Simulation summary

Within r2SCAN+rVV10, the cesium uranium selenide CsUSe2 [R-3m] is found to have a mean Cs Bader volume of 37.6 Å3, a mean U Bader volume of 23.0 Å3 and a mean Se Bader volume of 37.0 Å3.
the barium palladium germanide Ba2PdGe2 [C2/m] was studied in r2SCAN meta-GGA, where its mean Ba Bader volume equals 29.1 Å3, its mean Pd Bader volume equals 27.1 Å3 and its mean Ge Bader volume equals 30.0 Å3.
the zinc gallium chloride ZnGa2Cl6 [C2/c] was studied in r2SCAN+rVV10, where its mean Zn Bader volume equals 12.3 Å3, its mean Ga Bader volume equals 15.3 Å3 and its mean Cl Bader volume equals 31.4 Å3.
the Sc-Au-In compound Sc5AuIn4 [P4/mmm] was studied in r2SCAN meta-GGA, where its mean Sc Bader volume equals 13.2 Å3, its mean Au Bader volume equals 27.6 Å3 and its mean In Bader volume equals 31.1 Å3.
the barium gadolinium chloride Ba2GdCl7 [P21/c] was studied in r2SCAN+rVV10, where its mean Ba Bader volume equals 25.7 Å3, its mean Gd Bader volume equals 16.2 Å3 and its mean Cl Bader volume equals 29.9 Å3.
Within r2SCAN meta-GGA, the Sr-Pt-Sn compound SrPt2Sn2 [C2/m] is found to have a mean Sr Bader volume of 19.7 Å3, a mean Pt Bader volume of 26.4 Å3 and a mean Sn Bader volume of 23.8 Å3.
Within r2SCAN meta-GGA, the Sc-Zr-Ru compound ScZr5Ru6 [Cmmm] is found to have a mean Sc Bader volume of 10.0 Å3, a mean Zr Bader volume of 13.0 Å3 and a mean Ru Bader volume of 21.8 Å3.
HfNiGa2 [I4mm] was studied in r2SCAN meta-GGA, where its mean Hf Bader volume equals 14.1 Å3, its mean Ni Bader volume equals 14.5 Å3 and its mean Ga Bader volume equals 15.6 Å3.
Within r2SCAN meta-GGA, the scandium iron germanide Sc3Fe4Ge4 [Immm] is found to have a mean Sc Bader volume of 11.3 Å3, a mean Fe Bader volume of 14.0 Å3 and a mean Ge Bader volume of 21.3 Å3.
Rb2H2Se [C2/c] was studied in r2SCAN+rVV10, where its mean Rb Bader volume equals 29.3 Å3, its mean H Bader volume equals 9.5 Å3 and its mean Se Bader volume equals 48.6 Å3.
Within r2SCAN+rVV10, TlSrTeBr [R3m] is found to have a mean Tl Bader volume of 36.1 Å3, a mean Sr Bader volume of 20.4 Å3, a mean Te Bader volume of 48.4 Å3 and a mean Br Bader volume of 43.0 Å3.
lindgrenite (Cu3Mo2O8(OH)2) was studied in r2SCAN+U, where its mean Cu Bader volume equals 9.3 Å3, its mean Mo Bader volume equals 11.2 Å3, its mean O Bader volume equals 15.4 Å3 and its mean H Bader volume equals 2.0 Å3.
Cu(PF6)F [Imma] was studied in r2SCAN+U, where its mean Cu Bader volume equals 9.0 Å3, its mean P Bader volume equals 2.2 Å3 and its mean F Bader volume equals 13.7 Å3.
the zirconium nickel antimonide Zr5Ni2Sb [I4/mcm] was studied in r2SCAN meta-GGA, where its mean Zr Bader volume equals 17.4 Å3, its mean Ni Bader volume equals 20.3 Å3 and its mean Sb Bader volume equals 32.1 Å3.
Within r2SCAN+rVV10, Rb3TlAu6Se5 [P31m] is found to have a mean Rb Bader volume of 27.2 Å3, a mean Tl Bader volume of 36.6 Å3, a mean Au Bader volume of 30.7 Å3 and a mean Se Bader volume of 30.2 Å3.
the Mn-Au-Ga compound MnAu6Ga [C2/m] was studied in r2SCAN meta-GGA, where its mean Mn Bader volume equals 11.2 Å3, its mean Au Bader volume equals 18.9 Å3 and its mean Ga Bader volume equals 12.5 Å3.
Within r2SCAN meta-GGA, the vanadium rhodium germanide VRhGe [P4/nmm] is found to have a mean V Bader volume of 10.7 Å3, a mean Rh Bader volume of 17.2 Å3 and a mean Ge Bader volume of 14.6 Å3.
Sc8Se3S4 [C2/m] was studied in r2SCAN meta-GGA, where its mean Sc Bader volume equals 13.2 Å3, its mean Se Bader volume equals 29.0 Å3 and its mean S Bader volume equals 25.8 Å3.
Within r2SCAN meta-GGA, BaCa2LaPt [P4/mmm] is found to have a mean Ba Bader volume of 44.2 Å3, a mean Ca Bader volume of 21.1 Å3, a mean La Bader volume of 50.2 Å3 and a mean Pt Bader volume of 58.2 Å3.
the Y-Sc-Pd compound YScPd2 [P4/mmm] was studied in r2SCAN meta-GGA, where its mean Y Bader volume equals 15.5 Å3, its mean Sc Bader volume equals 11.0 Å3 and its mean Pd Bader volume equals 26.0 Å3.
Fe2VO3(PO4) [Cm] was studied in r2SCAN+U, where its mean Fe Bader volume equals 10.2 Å3, its mean V Bader volume equals 7.0 Å3, its mean P Bader volume equals 2.7 Å3 and its mean O Bader volume equals 13.9 Å3.
Within r2SCAN meta-GGA, Ag2W2O7 [P-1] is found to have a mean Ag Bader volume of 18.1 Å3, a mean W Bader volume of 9.3 Å3 and a mean O Bader volume of 13.6 Å3.
Within r2SCAN meta-GGA, the Ti-Au-Al compound Ti2AuAl3 [P63/mmc] is found to have a mean Ti Bader volume of 13.0 Å3, a mean Au Bader volume of 31.3 Å3 and a mean Al Bader volume of 13.0 Å3.
Within r2SCAN meta-GGA, the Mn-Fe-Ga compound MnFe4Ga [P-1] is found to have a mean Mn Bader volume of 12.0 Å3, a mean Fe Bader volume of 12.3 Å3 and a mean Ga Bader volume of 14.0 Å3.